PBEsol+DMFT at 600 K with a fixed double counting run on Co2Pd3 in R-3m finished: magnetic-ion character at the poorer band edge in DMFT, set to 0 if gapless or if a wide band determines the gap = 0.00 %